DFT results

Calculations on Cr2As in P4/nmm with r2SCAN + spin-orbit coupling yield a magnetic anisotropy constant of 0.40 MJ/m³ and a magnetic anisotropy energy of 0.059 meV per magnetic atom.